Calculated properties

PtTe2/PtSeS bilayer | r2SCAN+rVV10 (remark: unreliable, as it has next to no gap) | binding energy per unit area: 15.3 meV/Å^2 | interlayer spacing: 3.45 Å | interface dipole (ID): -0.319 eV
cubic AuZn (100)/cubic CaS (100) junction | r2SCAN+rVV10 (remark: this method failed a lab check: work of separation) | work per unit area to separate the interface into two free surfaces: 0.881 J m-2
CuPd(110) on Sr-ended SrSnO3(010) (orthorhombic perovskite structure) | r2SCAN+rVV10 | interfacial separation: 2.36 Å
rhombohedral Ni3S2 (10-11)/cubic LaN (100) junction | r2SCAN+rVV10 | closest atomic contact across the interface: 1.78 Å | dipole-induced potential shift at the interface: 1.92 eV
arsenene/GaSe bilayer | r2SCAN+rVV10 | binding energy per unit area: 11.5 meV/Å^2 | interlayer spacing: 3.67 Å | interface dipole (ID): 0.0498 eV
Sc3Ga4 (1 1 2) (Immm) | r2SCAN | surface formation energy: 1.19 J m-2
Bi (0001)/monolayer ZrS2 contact | r2SCAN+rVV10 | unrelaxed work of adhesion: 0.341 J m-2 | interfacial spacing: 3.08 Å | contact work function: 4.04 eV | shift of the vacuum level caused by the 2D overlayer: 1.21 eV
Fm-3m Pb(100) on C2/m Al2O3(100) | r2SCAN+rVV10 (remark: this method failed a lab check: work of separation) | work per unit area to separate the interface into two free surfaces: 0.333 J m-2
R-3 CrCl3(0001) on P-3m1 ZrSe2(0001) | r2SCAN+rVV10 | work per unit area to separate the interface into two free surfaces: 0.223 J m-2 | closest atomic contact across the interface: 3.48 Å | dipole-induced potential shift at the interface: -0.0488 eV
cubic CdTe (111)B/rhombohedral RhF3 (0001) junction | r2SCAN+rVV10 | work per unit area to separate the interface into two free surfaces: 1.87 J m-2 | closest atomic contact across the interface: 2.08 Å | dipole-induced potential shift at the interface: -2.18 eV
P-3m1 CaCd2Sb2(0001) on F-43m InP(110) | r2SCAN+rVV10 | work per unit area to separate the interface into two free surfaces: 0.723 J m-2 | closest atomic contact across the interface: 2.53 Å | dipole-induced potential shift at the interface: -0.485 eV
ZrNb3C4 (Pm-3m) | r2SCAN | E_form: -0.72 eV/atom
P3121 Se(10-10) on Cmcm Gd3NbO7(111) | r2SCAN+rVV10 with HSE06 band edges (remark: 4f levels left out) | valence band offset Ev(film) − Ev(substrate): 1.93 eV | conduction band offset Ec(film) − Ec(substrate): -0.755 eV
tetragonal TiGa3 (001)/tetragonal TmOI (001) junction | r2SCAN+rVV10 (remark: this method failed a lab check: work of separation) | work per unit area to separate the interface into two free surfaces: 0.662 J m-2
cubic ScPt (111)/hexagonal CoSn (0001) junction | r2SCAN+rVV10 | work per unit area to separate the interface into two free surfaces: 3.01 J m-2 | closest atomic contact across the interface: 2.54 Å | contact potential difference: -0.373 eV
trigonal La2O2Se (0001)/cubic Ge (111) junction | r2SCAN+rVV10 | work per unit area to separate the interface into two free surfaces: 0.355 J m-2 | closest atomic contact across the interface: 1.88 Å | dipole-induced potential shift at the interface: -2.06 eV
cubic LiZnP (110)/tetragonal CaGeN2 (001) junction | r2SCAN+rVV10 | work per unit area to separate the interface into two free surfaces: 1.22 J m-2 | closest atomic contact across the interface: 1.73 Å | dipole-induced potential shift at the interface: 0.622 eV
cubic NaF (100)/orthorhombic P (010) junction | r2SCAN+rVV10 | work per unit area to separate the interface into two free surfaces: 0.265 J m-2 | closest atomic contact across the interface: 3.16 Å | dipole-induced potential shift at the interface: -0.289 eV
cubic Rb2PtCl6 (110)/cubic GaAs (110) junction | r2SCAN+rVV10 | work per unit area to separate the interface into two free surfaces: 0.350 J m-2 | closest atomic contact across the interface: 2.23 Å | dipole-induced potential shift at the interface: 1.18 eV
La impurity in Al at T = 600 K | r2SCAN | segregation free energy at grain boundaries (ΔF_seg): -1.76 eV | E_seg,min: -2.38 eV | volume misfit of the solute atom: 27.0 Å^3
interface between Rh (111) and TiO2 (101) (rutile type) | r2SCAN+rVV10 | interfacial separation: 1.72 Å
hexagonal MoSe2 (0001)/tetragonal BaMoO4 (001) heterojunction | r2SCAN+rVV10 with HSE06 band edges | valence band offset Ev(film) − Ev(substrate): 2.65 eV | conduction band offset Ec(film) − Ec(substrate): -1.47 eV
cubic Cu (100)/cubic NdN (100) junction | r2SCAN+rVV10 (remark: this method failed a lab check: work of separation) | work per unit area to separate the interface into two free surfaces: 1.75 J m-2
P63/mmc Hf(10-10) on I4/mcm CoSn2(101), fit 4 | r2SCAN+rVV10 | work per unit area to separate the interface into two free surfaces: 3.15 J m-2 | closest atomic contact across the interface: 2.45 Å | contact potential difference: -0.455 eV
rhombohedral Ga2O3 (01-12)/tetragonal Ba4As2O (001) junction | r2SCAN+rVV10 | work per unit area to separate the interface into two free surfaces: 1.13 J m-2 | closest atomic contact across the interface: 2.51 Å | dipole-induced potential shift at the interface: 2.10 eV
cubic RuAl (110)/cubic TbAs (100) junction, coincidence cell 2 | r2SCAN+rVV10 | work per unit area to separate the interface into two free surfaces: 2.38 J m-2 | closest atomic contact across the interface: 2.53 Å | contact potential difference: 0.822 eV
YOI/WTe2 bilayer | r2SCAN+rVV10 with HSE06 band edges (remark: this method failed a lab check: barrier for holes) | valence band offset Ev(bottom layer) − Ev(top layer): 2.18 eV
B impurity in Pt at T = 900 K | r2SCAN | E_seg,min: -1.16 eV | volume misfit of the solute atom: 9.26 Å^3
cubic Al (110)/orthorhombic ZrTe5 (010) junction | r2SCAN+rVV10 | work per unit area to separate the interface into two free surfaces: 0.478 J m-2 | closest atomic contact across the interface: 2.86 Å | contact potential difference: -0.425 eV
cubic LuMg (110)/rhombohedral La4Ti3O12 (10-14) junction | r2SCAN+rVV10 (remark: this method failed a lab check: work of separation) | work per unit area to separate the interface into two free surfaces: 1.86 J m-2
Pnma LaLuO3(100) on I4/mmm Sr2TiO4(001) | r2SCAN+rVV10 | work per unit area to separate the interface into two free surfaces: 0.942 J m-2 | closest atomic contact across the interface: 2.21 Å | dipole-induced potential shift at the interface: 1.48 eV
cubic Pd (100)/cubic Yb (100) junction | r2SCAN+rVV10 | work per unit area to separate the interface into two free surfaces: 3.78 J m-2 | closest atomic contact across the interface: 2.78 Å